DFT results

CoPt2Cu (110) [P4/mmm, No. 123], thickness t = 3.8 Å by DFT-r2SCAN => mean NN distance 2.566 Å, z_max − z_min of the slab's atomic positions 1.875 Å, separation of the closest pair of atoms 2.550 Å
Rb2PBr5, (100) slab, thickness: approx. 12 Å, indexing: ordered cell by DFT-PBEsol => lattice parameter along the a axis 7.706 Å, unit cell dimension b 9.271 Å, mean NN distance 2.711 Å, out-of-plane distance between the outermost atoms 11.23 Å
Ga2Al2NP3 [P3m1, No. 156] by DFT-r2SCAN => theoretical E_gap 0.55 eV
NaAgN2O4 [Fdd2], (100) surface, 9.6 Å film by DFT-r2SCAN (remark: doubtful: it includes the strain energy of another functional's geometry) => surface energy γ 0.18 J m-2
HfPtSe2Te2, free-standing 2D crystal by HSE03 (remark: doubtful) => IP 5.21 eV
2H-tungsten telluride, substitutional Y impurity at the W site (Y_{W}), 1/8 substitution by DFT-PBEsol => theoretical gap between the highest occupied and lowest unoccupied levels 0.000 eV
Y5Ge4 [C2/m] by MACE-MPA-0 (machine-learned potential) => B0 69 GPa
CsRbHgSn [Amm2, No. 38] by DFT-HSE06 => theoretical largest spacing between adjacent energy levels near the Fermi level 0.606 eV, theoretical gap between the highest occupied and lowest unoccupied levels 0.606 eV
hafnium disulphide [R-3m, No. 166], free-standing 2D crystal, 1-layer slab by HSE06+D3 => theoretical min. direct gap 3.001 eV, mh* (harmonic average over directions) 0.256 m₀
CaBi2O6 (11-20) [P-31m, No. 162], thickness t = 8.3 Å by DFT-HSE06 => E_vac − E_CBM 5.93 eV
NbMoIr3Co3 [Amm2, No. 38] by PET-OMat-S (machine-learned potential) => formation energy referenced to the P-6m2 phases of Mo2Ir3Co3 and Nb2Ir3Co3 0.839 meV/atom
CaAg2Zn2 (100) [I4/mmm, No. 139], thickness t = 6.3 Å by DFT-PBEsol => DOS within ~0.2 eV of EF 0.389 states/eV per atom
Al4SnSiSe2 [I-4, No. 82] by RPA@r²SCAN => enthalpy of formation -0.40 eV per atom
Re3Ru (100) [Imm2, No. 44], thickness t = 6.8 Å by DFT-r2SCAN => mean NN distance 2.570 Å, z_max − z_min of the slab's atomic positions 5.320 Å, separation of the closest pair of atoms 2.536 Å
AgAuIn4 [I422, No. 97] by DFT (LDA) => volume per atom 21.0 Å³ per atom
Co4Zn [I4/m], (110) surface, 7.8 Å film by DFT-r2SCAN => mean NN distance 2.392 Å, z_max − z_min of the slab's atomic positions 6.830 Å, separation of the closest pair of atoms 2.335 Å